Relaxed structures from a DFT study of a neutral Ge atom on C's site in clean diamond(001)-2×1

They can include metastable forms and reference structures, such as a clean host or a free molecule. Learned potentials proposed many of the starting structures, and made any amorphous part.

A slab (C223GeH16), relaxed in r2SCAN+rVV10 with the first 48 atoms held:
240
Lattice="10.0618 0 0 0 10.0618 0 0 0 25" pbc="T T F"
H 1.184 0 6
H 3.847 0 6
H 6.215 0 6
H 8.878 0 6
H 1.184 2.515 6
H 3.847 2.515 6
H 6.215 2.515 6
H 8.878 2.515 6
H 1.184 5.031 6
H 3.847 5.031 6
H 6.215 5.031 6
H 8.878 5.031 6
H 1.184 7.546 6
H 3.847 7.546 6
H 6.215 7.546 6
H 8.878 7.546 6
C 0.8 0 7.01
C 4.231 0 7.01
C 5.831 0 7.01
C 9.262 0 7.01
C 0.8 2.515 7.01
C 4.231 2.515 7.01
C 5.831 2.515 7.01
C 9.262 2.515 7.01
C 0.8 5.031 7.01
C 4.231 5.031 7.01
C 5.831 5.031 7.01
C 9.262 5.031 7.01
C 0.8 7.546 7.01
C 4.231 7.546 7.01
C 5.831 7.546 7.01
C 9.262 7.546 7.01
C 1.258 1.258 7.785
C 3.773 1.258 7.785
C 6.289 1.258 7.785
C 8.804 1.258 7.785
C 1.258 3.773 7.785
C 3.773 3.773 7.785
C 6.289 3.773 7.785
C 8.804 3.773 7.785
C 1.258 6.289 7.785
C 3.773 6.289 7.785
C 6.289 6.289 7.785
C 8.804 6.289 7.785
C 1.258 8.804 7.785
C 3.773 8.804 7.785
C 6.289 8.804 7.785
C 8.804 8.804 7.785
C 2.515 1.258 8.624
C 7.546 1.258 8.624
C 2.515 3.773 8.624
C 7.546 3.773 8.624
C 2.515 6.289 8.624
C 7.547 6.289 8.624
C 2.515 8.804 8.624
C 7.547 8.804 8.624
C 0 1.258 8.781
C 5.031 1.258 8.782
C 0 3.773 8.781
C 5.031 3.773 8.782
C 0 6.288 8.781
C 5.031 6.289 8.781
C 0 8.805 8.781
C 5.031 8.804 8.781
C 2.515 0 9.547
C 7.547 0 9.547
C 2.515 2.515 9.548
C 7.547 2.515 9.548
C 2.515 5.03 9.547
C 7.547 5.031 9.547
C 2.515 7.546 9.546
C 7.547 7.546 9.546
C 0 0.001 9.633
C 5.031 0 9.633
C 0 2.515 9.633
C 5.031 2.515 9.634
C 0 5.03 9.633
C 5.031 5.031 9.633
C 0 7.546 9.63
C 5.031 7.546 9.632
C 1.268 0 10.481
C 3.762 0 10.481
C 6.3 0 10.481
C 8.794 0 10.481
C 1.268 2.515 10.482
C 3.762 2.515 10.482
C 6.3 2.515 10.482
C 8.794 2.515 10.482
C 1.268 5.03 10.481
C 3.762 5.031 10.481
C 6.3 5.031 10.481
C 8.794 5.03 10.481
C 1.266 7.546 10.478
C 3.762 7.546 10.479
C 6.3 7.546 10.479
C 8.795 7.546 10.478
C 1.27 1.259 11.372
C 3.761 1.258 11.372
C 6.301 1.258 11.372
C 8.792 1.259 11.372
C 1.27 3.772 11.372
C 3.761 3.773 11.372
C 6.301 3.773 11.372
C 8.792 3.772 11.372
C 1.268 6.29 11.368
C 3.76 6.29 11.368
C 6.302 6.29 11.368
C 8.794 6.29 11.368
C 1.268 8.803 11.368
C 3.76 8.803 11.368
C 6.302 8.803 11.368
C 8.794 8.803 11.368
C 0 1.258 12.264
C 2.515 1.257 12.262
C 5.031 1.257 12.262
C 7.547 1.257 12.262
C 0 3.773 12.264
C 2.515 3.774 12.262
C 5.031 3.774 12.262
C 7.547 3.774 12.262
C 0 6.289 12.26
C 2.511 6.291 12.255
C 5.031 6.29 12.257
C 7.551 6.291 12.255
C 0 8.804 12.26
C 2.511 8.801 12.255
C 5.031 8.803 12.257
C 7.551 8.801 12.255
C 2.517 2.515 13.149
C 7.545 2.515 13.149
C 2.51 5.038 13.137
C 7.552 5.038 13.137
C 2.513 7.546 13.14
C 7.549 7.546 13.14
C 2.51 10.054 13.137
C 7.552 10.054 13.137
C 0 0.001 13.16
C 0 2.515 13.162
C 5.031 2.515 13.161
C 0 5.03 13.16
C 5.031 5.035 13.153
C 0 7.546 13.157
C 5.031 7.546 13.155
C 5.031 10.058 13.153
C 1.281 2.515 14.048
C 3.758 2.515 14.048
C 6.304 2.515 14.048
C 8.781 2.515 14.048
C 1.279 5.032 14.043
C 3.738 5.044 14.028
C 6.324 5.044 14.028
C 8.783 5.032 14.043
C 1.277 7.546 14.04
C 3.749 7.546 14.037
C 6.312 7.546 14.037
C 8.784 7.546 14.04
C 3.738 10.049 14.028
C 6.324 10.049 14.028
C 1.279 10.06 14.043
C 8.783 10.06 14.043
C 3.744 1.232 14.92
C 6.318 1.232 14.92
C 1.28 1.258 14.937
C 8.782 1.258 14.937
C 1.28 3.773 14.937
C 3.744 3.799 14.92
C 6.318 3.799 14.92
C 8.782 3.773 14.937
C 1.278 6.29 14.931
C 3.749 6.296 14.929
C 6.313 6.296 14.929
C 8.784 6.29 14.931
C 1.278 8.803 14.931
C 3.749 8.796 14.929
C 6.313 8.796 14.929
C 8.784 8.803 14.931
C 5.031 1.096 15.679
C 0 1.256 15.749
C 0 3.775 15.75
C 5.031 3.935 15.679
C 0 6.29 15.749
C 0 8.803 15.75
C 5.031 6.317 15.754
C 5.031 8.775 15.754
C 2.516 1.252 15.922
C 7.546 1.252 15.922
C 2.516 3.779 15.922
C 7.546 3.779 15.922
C 2.514 6.292 15.901
C 7.547 6.292 15.901
C 2.514 8.801 15.901
C 7.547 8.801 15.901
C 0 2.515 16.583
C 0 5.033 16.588
C 5.031 5.086 16.584
C 0 7.546 16.589
C 5.031 7.546 16.584
C 5.031 10.007 16.584
C 0 10.06 16.588
Ge 5.031 2.516 16.774
C 2.517 5.037 16.847
C 7.545 5.037 16.847
C 2.515 7.546 16.845
C 7.547 7.546 16.845
C 2.517 10.056 16.847
C 7.545 10.056 16.847
C 2.47 2.515 16.906
C 7.592 2.515 16.906
C 3.865 0.004 17.643
C 6.197 0.004 17.643
C 1.131 2.515 17.631
C 8.931 2.515 17.631
C 1.17 5.035 17.649
C 3.865 5.027 17.643
C 6.197 5.026 17.643
C 8.892 5.034 17.649
C 1.169 7.546 17.647
C 3.864 7.546 17.643
C 6.198 7.546 17.643
C 8.893 7.546 17.647
C 1.17 10.059 17.649
C 8.892 10.059 17.649
C 3.614 2.516 18.021
C 6.448 2.515 18.021
C 0.694 1.254 18.329
C 9.368 1.254 18.329
C 0.693 3.776 18.328
C 9.369 3.776 18.327
C 0.699 6.29 18.333
C 4.334 6.291 18.332
C 5.729 6.291 18.332
C 9.362 6.29 18.333
C 0.699 8.803 18.332
C 4.333 8.802 18.332
C 5.728 8.802 18.332
C 9.363 8.803 18.333
C 4.265 1.242 18.425
C 5.797 1.242 18.424
C 4.265 3.788 18.424
C 5.797 3.789 18.425

A slab (C223GeH16), relaxed in r2SCAN+rVV10 with the first 48 atoms held:
240
Lattice="10.0618 0 0 0 10.0618 0 0 0 25" pbc="T T F"
H 1.184 0 6
H 3.847 0 6
H 6.215 0 6
H 8.878 0 6
H 1.184 2.515 6
H 3.847 2.515 6
H 6.215 2.515 6
H 8.878 2.515 6
H 1.184 5.031 6
H 3.847 5.031 6
H 6.215 5.031 6
H 8.878 5.031 6
H 1.184 7.546 6
H 3.847 7.546 6
H 6.215 7.546 6
H 8.878 7.546 6
C 0.8 0 7.01
C 4.231 0 7.01
C 5.831 0 7.01
C 9.262 0 7.01
C 0.8 2.515 7.01
C 4.231 2.515 7.01
C 5.831 2.515 7.01
C 9.262 2.515 7.01
C 0.8 5.031 7.01
C 4.231 5.031 7.01
C 5.831 5.031 7.01
C 9.262 5.031 7.01
C 0.8 7.546 7.01
C 4.231 7.546 7.01
C 5.831 7.546 7.01
C 9.262 7.546 7.01
C 1.258 1.258 7.785
C 3.773 1.258 7.785
C 6.289 1.258 7.785
C 8.804 1.258 7.785
C 1.258 3.773 7.785
C 3.773 3.773 7.785
C 6.289 3.773 7.785
C 8.804 3.773 7.785
C 1.258 6.289 7.785
C 3.773 6.289 7.785
C 6.289 6.289 7.785
C 8.804 6.289 7.785
C 1.258 8.804 7.785
C 3.773 8.804 7.785
C 6.289 8.804 7.785
C 8.804 8.804 7.785
C 2.515 1.257 8.624
C 7.546 1.257 8.623
C 2.515 3.773 8.624
C 7.546 3.773 8.623
C 2.515 6.289 8.624
C 7.546 6.289 8.623
C 2.515 8.804 8.624
C 7.546 8.804 8.621
C 0 1.257 8.782
C 5.031 1.257 8.782
C 0 3.773 8.782
C 5.031 3.773 8.782
C 0 6.289 8.782
C 5.031 6.289 8.782
C 0.001 8.804 8.781
C 5.03 8.804 8.781
C 2.515 2.515 9.547
C 7.546 2.515 9.545
C 2.515 5.032 9.547
C 7.546 5.032 9.545
C 2.515 7.547 9.548
C 7.546 7.549 9.544
C 2.515 10.061 9.548
C 7.546 10.059 9.544
C 0 2.515 9.633
C 5.031 2.515 9.633
C 0 5.032 9.633
C 5.031 5.032 9.633
C 0 7.548 9.633
C 5.031 7.548 9.633
C 0 10.061 9.633
C 5.031 10.061 9.633
C 1.269 2.515 10.482
C 3.762 2.515 10.482
C 6.301 2.514 10.479
C 8.792 2.514 10.479
C 1.269 5.032 10.482
C 3.762 5.032 10.482
C 6.301 5.032 10.479
C 8.792 5.032 10.479
C 1.269 7.548 10.483
C 3.762 7.548 10.483
C 6.301 7.549 10.479
C 8.791 7.549 10.479
C 1.269 10.061 10.483
C 3.761 10.061 10.483
C 6.301 10.059 10.479
C 8.791 10.059 10.479
C 1.269 1.255 11.371
C 3.762 1.255 11.371
C 6.304 1.252 11.365
C 8.789 1.252 11.365
C 1.269 3.773 11.37
C 3.762 3.773 11.37
C 6.303 3.773 11.367
C 8.79 3.773 11.367
C 1.269 6.291 11.371
C 3.762 6.291 11.371
C 6.304 6.295 11.365
C 8.789 6.295 11.365
C 1.271 8.804 11.376
C 3.76 8.804 11.376
C 6.301 8.804 11.372
C 8.792 8.804 11.373
C 5.04 1.25 12.252
C 10.053 1.25 12.252
C 2.515 1.257 12.265
C 7.546 1.254 12.259
C 2.515 3.773 12.262
C 5.036 3.773 12.254
C 7.546 3.773 12.261
C 10.057 3.773 12.254
C 2.515 6.29 12.265
C 5.04 6.297 12.252
C 7.546 6.292 12.259
C 10.053 6.297 12.252
C 0.001 8.804 12.266
C 2.515 8.804 12.272
C 5.03 8.804 12.266
C 7.546 8.804 12.264
C 7.546 0 13.147
C 2.516 2.516 13.145
C 5.045 2.497 13.137
C 7.546 2.512 13.144
C 10.048 2.497 13.137
C 2.515 5.03 13.145
C 5.045 5.049 13.137
C 7.546 5.034 13.144
C 10.048 5.049 13.137
C 7.546 7.547 13.147
C 0 0 13.162
C 2.515 0.002 13.157
C 5.031 0 13.162
C 0 7.547 13.162
C 2.515 7.544 13.157
C 5.031 7.547 13.162
C 6.308 0 14.045
C 8.785 0 14.044
C 1.245 2.503 14.017
C 3.786 2.503 14.017
C 6.314 2.511 14.042
C 8.779 2.511 14.042
C 1.245 5.044 14.017
C 3.786 5.044 14.017
C 6.314 5.035 14.042
C 8.779 5.035 14.042
C 6.308 7.547 14.045
C 8.785 7.547 14.044
C 1.279 0.001 14.057
C 3.752 0.001 14.057
C 1.279 7.546 14.057
C 3.752 7.545 14.057
C 1.124 3.773 14.824
C 3.907 3.773 14.824
C 6.311 1.258 14.936
C 8.782 1.258 14.935
C 6.335 3.773 14.94
C 8.758 3.773 14.94
C 6.311 6.289 14.936
C 8.782 6.289 14.935
C 1.279 8.804 14.949
C 3.752 8.804 14.949
C 6.308 8.804 14.931
C 8.785 8.804 14.931
C 1.273 1.258 14.953
C 3.758 1.258 14.953
C 1.273 6.288 14.953
C 3.758 6.288 14.953
C 5.035 1.257 15.767
C 10.057 1.257 15.767
C 5.076 3.773 15.754
C 10.016 3.773 15.754
C 5.035 6.29 15.767
C 10.057 6.29 15.767
C 5.033 8.804 15.76
C 10.06 8.804 15.761
C 7.546 1.257 15.9
C 7.546 3.773 15.898
C 7.546 6.289 15.9
C 2.516 8.804 15.935
C 7.546 8.804 15.89
C 2.515 1.218 15.965
Ge 2.515 3.773 15.979
C 2.515 6.328 15.965
C 5.039 2.508 16.614
C 10.054 2.508 16.614
C 5.039 5.038 16.614
C 10.054 5.038 16.614
C 5.04 7.548 16.601
C 10.053 7.548 16.601
C 5.04 10.06 16.602
C 10.053 10.06 16.602
C 7.546 2.517 16.843
C 7.546 5.03 16.843
C 7.546 7.552 16.83
C 7.546 10.056 16.83
C 2.515 7.573 16.878
C 2.516 10.035 16.878
C 2.515 2.337 17.076
C 2.515 5.209 17.076
C 6.224 7.553 17.639
C 8.869 7.553 17.639
C 6.224 10.055 17.639
C 8.869 10.055 17.639
C 6.216 2.513 17.658
C 8.877 2.513 17.658
C 6.216 5.033 17.658
C 8.877 5.034 17.658
C 1.141 7.554 17.684
C 3.89 7.554 17.684
C 1.141 10.054 17.684
C 3.89 10.054 17.684
C 1.142 2.472 17.758
C 3.889 2.472 17.758
C 1.142 5.074 17.758
C 3.889 5.074 17.758
C 5.784 1.241 18.345
C 9.309 1.24 18.345
C 9.34 3.773 18.349
C 5.784 6.306 18.345
C 9.309 6.306 18.344
C 5.767 8.804 18.335
C 9.326 8.804 18.335
C 0.627 1.23 18.396
C 4.404 1.231 18.396
C 0.665 3.773 18.394
C 4.365 3.773 18.394
C 5.754 3.773 18.35
C 0.627 6.316 18.396
C 4.404 6.316 18.396
C 0.66 8.804 18.353
C 4.371 8.804 18.352

A slab (C223GeH16), relaxed in r2SCAN+rVV10 with the first 48 atoms held:
240
Lattice="10.0618 0 0 0 10.0618 0 0 0 25" pbc="T T F"
H 1.184 0 6
H 3.847 0 6
H 6.215 0 6
H 8.878 0 6
H 1.184 2.515 6
H 3.847 2.515 6
H 6.215 2.515 6
H 8.878 2.515 6
H 1.184 5.031 6
H 3.847 5.031 6
H 6.215 5.031 6
H 8.878 5.031 6
H 1.184 7.546 6
H 3.847 7.546 6
H 6.215 7.546 6
H 8.878 7.546 6
C 0.8 0 7.01
C 4.231 0 7.01
C 5.831 0 7.01
C 9.262 0 7.01
C 0.8 2.515 7.01
C 4.231 2.515 7.01
C 5.831 2.515 7.01
C 9.262 2.515 7.01
C 0.8 5.031 7.01
C 4.231 5.031 7.01
C 5.831 5.031 7.01
C 9.262 5.031 7.01
C 0.8 7.546 7.01
C 4.231 7.546 7.01
C 5.831 7.546 7.01
C 9.262 7.546 7.01
C 1.258 1.258 7.785
C 3.773 1.258 7.785
C 6.289 1.258 7.785
C 8.804 1.258 7.785
C 1.258 3.773 7.785
C 3.773 3.773 7.785
C 6.289 3.773 7.785
C 8.804 3.773 7.785
C 1.258 6.289 7.785
C 3.773 6.289 7.785
C 6.289 6.289 7.785
C 8.804 6.289 7.785
C 1.258 8.804 7.785
C 3.773 8.804 7.785
C 6.289 8.804 7.785
C 8.804 8.804 7.785
C 2.516 1.257 8.624
C 7.546 1.257 8.624
C 2.515 3.773 8.624
C 7.546 3.773 8.624
C 2.516 6.289 8.624
C 7.546 6.289 8.624
C 2.516 8.804 8.624
C 7.546 8.804 8.624
C 0 1.257 8.78
C 5.031 1.257 8.782
C 0 3.773 8.781
C 5.031 3.773 8.782
C 0 6.29 8.78
C 5.031 6.289 8.782
C 0 8.804 8.778
C 5.031 8.804 8.782
C 2.515 2.515 9.547
C 7.547 2.515 9.547
C 2.515 5.032 9.547
C 7.547 5.032 9.547
C 2.515 7.548 9.547
C 7.546 7.548 9.547
C 2.515 10.061 9.547
C 7.546 10.061 9.547
C 5.031 -0.001 9.634
C 0 2.515 9.631
C 5.031 2.515 9.634
C 0 5.032 9.631
C 5.031 5.031 9.634
C 0 7.549 9.63
C 5.031 7.547 9.634
C 0 10.059 9.63
C 1.267 2.514 10.48
C 3.762 2.515 10.483
C 6.3 2.515 10.483
C 8.795 2.514 10.48
C 1.267 5.033 10.48
C 3.762 5.032 10.483
C 6.3 5.032 10.483
C 8.795 5.033 10.48
C 1.266 7.549 10.478
C 3.763 7.548 10.483
C 6.299 7.548 10.483
C 8.796 7.549 10.478
C 1.266 10.059 10.478
C 3.763 10.061 10.483
C 6.299 10.061 10.483
C 8.796 10.059 10.478
C 1.266 1.251 11.365
C 3.759 1.255 11.372
C 6.303 1.255 11.372
C 8.796 1.251 11.365
C 1.267 3.773 11.368
C 3.759 3.773 11.372
C 6.303 3.773 11.372
C 8.794 3.773 11.368
C 1.266 6.296 11.365
C 3.759 6.291 11.372
C 6.303 6.291 11.372
C 8.796 6.296 11.365
C 1.269 8.804 11.372
C 3.761 8.804 11.376
C 6.301 8.804 11.376
C 8.793 8.804 11.372
C 2.505 1.248 12.252
C 7.557 1.248 12.252
C 0 1.253 12.26
C 5.031 1.257 12.266
C 0 3.773 12.262
C 2.509 3.773 12.256
C 5.031 3.773 12.263
C 7.553 3.773 12.256
C 0 6.293 12.26
C 2.505 6.298 12.252
C 5.031 6.29 12.266
C 7.557 6.298 12.252
C 0 8.804 12.264
C 2.515 8.804 12.266
C 5.031 8.804 12.269
C 7.547 8.804 12.266
C 2.497 2.494 13.124
C 7.565 2.494 13.124
C 2.497 5.052 13.124
C 7.565 5.052 13.124
C 2.513 7.549 13.149
C 7.548 7.549 13.149
C 2.513 10.059 13.149
C 7.548 10.059 13.149
C 5.031 0.001 13.168
C 0 2.511 13.158
C 5.031 2.516 13.159
C 0 5.035 13.158
C 5.031 5.03 13.159
C 0 7.548 13.162
C 5.031 7.546 13.168
C 0 10.06 13.162
C 1.271 2.509 14.043
C 3.714 2.5 14.02
C 6.348 2.5 14.02
C 8.791 2.509 14.043
C 1.271 5.037 14.043
C 3.714 5.047 14.02
C 6.348 5.046 14.02
C 8.791 5.037 14.043
C 1.278 7.548 14.048
C 8.784 7.548 14.048
C 1.278 10.06 14.048
C 8.784 10.06 14.048
C 3.751 7.548 14.053
C 6.311 7.548 14.053
C 3.751 10.06 14.053
C 6.311 10.06 14.053
C 3.563 3.773 14.828
C 6.499 3.773 14.828
C 1.277 1.255 14.939
C 8.785 1.255 14.939
C 1.251 3.773 14.941
C 8.811 3.773 14.941
C 1.277 6.292 14.939
C 8.785 6.292 14.939
C 1.278 8.804 14.94
C 3.752 8.804 14.947
C 6.31 8.804 14.947
C 8.784 8.804 14.94
C 3.746 1.251 14.95
C 6.316 1.251 14.95
C 3.746 6.295 14.95
C 6.316 6.295 14.95
C 5.031 1.194 15.791
C 0 1.255 15.758
C 0 3.773 15.754
Ge 5.031 3.773 15.786
C 0 6.291 15.758
C 5.031 6.353 15.791
C 0 8.804 15.759
C 5.031 8.804 15.779
C 2.513 1.252 15.918
C 7.549 1.253 15.918
C 2.466 3.773 15.903
C 7.596 3.773 15.903
C 2.513 6.294 15.918
C 7.549 6.294 15.918
C 2.515 8.804 15.915
C 7.547 8.804 15.915
C 0 -0.001 16.598
C 0 2.513 16.595
C 0 5.033 16.595
C 0 7.547 16.598
C 5.031 7.577 16.614
C 5.031 10.031 16.614
C 5.031 2.309 16.751
C 5.031 5.237 16.751
C 2.509 2.504 16.868
C 7.553 2.504 16.868
C 2.509 5.042 16.868
C 7.553 5.042 16.868
C 2.515 7.55 16.861
C 7.547 7.55 16.861
C 2.515 10.058 16.861
C 7.547 10.058 16.861
C 1.164 2.512 17.655
C 3.845 2.468 17.743
C 6.216 2.468 17.743
C 8.898 2.512 17.655
C 1.164 5.035 17.655
C 8.898 5.034 17.655
C 3.845 5.079 17.743
C 6.216 5.079 17.743
C 1.168 7.548 17.658
C 8.894 7.548 17.658
C 3.861 7.556 17.675
C 6.2 7.556 17.674
C 1.168 10.06 17.658
C 3.862 10.053 17.675
C 6.2 10.053 17.675
C 8.894 10.06 17.658
C 0.698 1.256 18.342
C 9.364 1.256 18.342
C 0.696 3.773 18.337
C 9.366 3.773 18.336
C 0.698 6.291 18.342
C 9.364 6.291 18.342
C 0.697 8.804 18.342
C 9.365 8.804 18.342
C 4.34 3.773 18.359
C 5.721 3.773 18.359
C 4.328 8.804 18.359
C 5.733 8.804 18.358
C 4.295 1.206 18.46
C 5.766 1.206 18.46
C 4.296 6.341 18.46
C 5.766 6.341 18.46

A slab (C223GeH16), relaxed in r2SCAN+rVV10 with the first 48 atoms held:
240
Lattice="10.0618 0 0 0 10.0618 0 0 0 25" pbc="T T F"
H 1.184 0 6
H 3.847 0 6
H 6.215 0 6
H 8.878 0 6
H 1.184 2.515 6
H 3.847 2.515 6
H 6.215 2.515 6
H 8.878 2.515 6
H 1.184 5.031 6
H 3.847 5.031 6
H 6.215 5.031 6
H 8.878 5.031 6
H 1.184 7.546 6
H 3.847 7.546 6
H 6.215 7.546 6
H 8.878 7.546 6
C 0.8 0 7.01
C 4.231 0 7.01
C 5.831 0 7.01
C 9.262 0 7.01
C 0.8 2.515 7.01
C 4.231 2.515 7.01
C 5.831 2.515 7.01
C 9.262 2.515 7.01
C 0.8 5.031 7.01
C 4.231 5.031 7.01
C 5.831 5.031 7.01
C 9.262 5.031 7.01
C 0.8 7.546 7.01
C 4.231 7.546 7.01
C 5.831 7.546 7.01
C 9.262 7.546 7.01
C 1.258 1.258 7.785
C 3.773 1.258 7.785
C 6.289 1.258 7.785
C 8.804 1.258 7.785
C 1.258 3.773 7.785
C 3.773 3.773 7.785
C 6.289 3.773 7.785
C 8.804 3.773 7.785
C 1.258 6.289 7.785
C 3.773 6.289 7.785
C 6.289 6.289 7.785
C 8.804 6.289 7.785
C 1.258 8.804 7.785
C 3.773 8.804 7.785
C 6.289 8.804 7.785
C 8.804 8.804 7.785
C 2.515 1.257 8.624
C 7.548 1.256 8.623
C 2.515 3.774 8.624
C 7.548 3.775 8.623
C 2.516 6.29 8.625
C 7.548 6.291 8.622
C 2.516 8.803 8.625
C 7.548 8.802 8.622
C 5.031 1.257 8.782
C 10.059 1.256 8.78
C 5.031 3.774 8.782
C 10.059 3.775 8.78
C 5.03 6.29 8.783
C 10.058 6.291 8.78
C 5.03 8.803 8.783
C 10.058 8.802 8.78
C 2.514 2.515 9.546
C 7.549 2.515 9.545
C 2.514 5.034 9.547
C 7.55 5.038 9.543
C 7.547 7.546 9.55
C 2.514 10.059 9.547
C 7.55 10.055 9.543
C 5.033 2.515 9.633
C 10.058 2.515 9.631
C 5.033 5.034 9.634
C 10.057 5.038 9.628
C 2.515 7.546 9.552
C 5.031 7.546 9.638
C 10.06 7.546 9.635
C 5.033 10.059 9.634
C 10.057 10.055 9.628
C 1.262 2.515 10.475
C 3.762 2.515 10.482
C 6.307 2.515 10.476
C 8.794 2.515 10.485
C 1.257 5.041 10.472
C 3.763 5.033 10.485
C 6.311 5.04 10.473
C 8.793 5.035 10.483
C 1.267 7.546 10.487
C 3.762 7.546 10.49
C 6.3 7.546 10.487
C 8.793 7.546 10.487
C 1.257 10.052 10.472
C 3.763 10.06 10.485
C 6.311 10.053 10.473
C 8.793 10.057 10.483
C 1.252 1.236 11.349
C 1.252 3.795 11.349
C 6.32 1.237 11.351
C 3.76 1.258 11.37
C 8.793 1.253 11.374
C 3.76 3.773 11.37
C 6.32 3.794 11.351
C 8.793 3.778 11.374
C 1.267 6.291 11.377
C 3.761 6.288 11.382
C 6.304 6.291 11.377
C 8.792 6.29 11.379
C 1.267 8.802 11.377
C 3.761 8.805 11.382
C 6.304 8.802 11.377
C 8.792 8.802 11.379
C 2.477 1.241 12.233
C 5.071 1.243 12.234
C 2.477 3.79 12.233
C 5.071 3.788 12.234
C 7.555 1.252 12.266
C 10.054 1.252 12.266
C 7.555 3.779 12.266
C 10.054 3.779 12.266
C -0.001 6.291 12.272
C 2.513 6.29 12.274
C 5.033 6.29 12.274
C 7.548 6.29 12.272
C -0.001 8.802 12.272
C 2.513 8.803 12.274
C 5.033 8.803 12.274
C 7.548 8.802 12.272
C 2.337 2.515 13.025
C 5.209 2.515 13.047
C 7.577 2.515 13.157
C 10.034 2.515 13.173
C 2.508 5.037 13.163
C 5.038 5.036 13.175
C 7.55 5.034 13.157
C 10.059 5.034 13.171
C 0 7.546 13.173
C 2.515 7.546 13.163
C 5.033 7.546 13.174
C 7.548 7.546 13.159
C 2.508 10.056 13.163
C 5.038 10.057 13.175
C 7.549 10.059 13.157
C 10.059 10.059 13.171
C 1.229 2.515 14.043
C 6.36 2.515 14.04
Ge 3.755 2.515 14.07
C 8.787 2.515 14.054
C 1.274 5.036 14.062
C 6.313 5.035 14.059
C 8.784 5.033 14.058
C 3.75 5.082 14.084
C 1.278 7.546 14.063
C 3.754 7.546 14.068
C 6.311 7.546 14.059
C 8.784 7.546 14.059
C 3.75 10.011 14.084
C 1.274 10.057 14.062
C 6.313 10.057 14.059
C 8.784 10.059 14.058
C 6.315 1.251 14.949
C 8.784 1.256 14.95
C 6.315 3.78 14.949
C 8.784 3.775 14.95
C 1.273 1.249 14.955
C 1.273 3.782 14.955
C 1.277 6.292 14.957
C 3.755 6.319 14.958
C 6.313 6.292 14.953
C 8.784 6.29 14.951
C 1.277 8.801 14.957
C 3.755 8.774 14.958
C 6.313 8.801 14.953
C 8.784 8.803 14.951
C 3.741 1.074 15.096
C 3.741 3.957 15.096
C 5.053 1.22 15.816
C 10.061 1.254 15.774
C 5.053 3.811 15.816
C 10.061 3.777 15.774
C 5.039 6.297 15.784
C 10.06 6.29 15.775
C 5.039 8.796 15.784
C 10.06 8.802 15.775
C 7.547 1.255 15.922
C 7.547 3.776 15.922
C 2.51 6.298 15.941
C 7.547 6.29 15.923
C 2.51 8.795 15.941
C 7.547 8.803 15.923
C 2.502 1.213 15.98
C 2.502 3.818 15.98
C 0.001 2.515 16.611
C 5.037 2.515 16.629
C 5.061 5.05 16.648
C 10.059 5.035 16.617
C 5.037 7.546 16.624
C 10.057 7.546 16.615
C 5.061 10.043 16.648
C 10.059 10.058 16.617
C 2.519 2.515 16.894
C 7.547 2.515 16.864
C 7.549 5.034 16.871
C 2.496 5.051 16.915
C 2.51 7.546 16.884
C 7.545 7.546 16.865
C 2.496 10.042 16.915
C 7.549 10.059 16.871
C 1.164 2.515 17.682
C 3.87 2.515 17.689
C 6.206 2.515 17.678
C 8.89 2.515 17.665
C 1.156 5.044 17.698
C 3.868 5.04 17.7
C 6.215 5.042 17.698
C 8.888 5.033 17.669
C 1.155 7.546 17.685
C 3.867 7.546 17.685
C 6.205 7.546 17.678
C 8.882 7.546 17.667
C 1.156 10.049 17.699
C 3.868 10.053 17.7
C 6.215 10.051 17.698
C 8.888 10.06 17.669
C 0.686 1.256 18.365
C 4.345 1.255 18.372
C 5.742 1.255 18.371
C 9.354 1.258 18.354
C 0.685 3.775 18.364
C 4.345 3.776 18.372
C 5.742 3.776 18.371
C 9.355 3.773 18.352
C 0.675 6.294 18.372
C 4.339 6.295 18.381
C 5.743 6.297 18.379
C 9.344 6.292 18.358
C 0.675 8.799 18.372
C 4.339 8.797 18.381
C 5.742 8.795 18.379
C 9.344 8.801 18.358
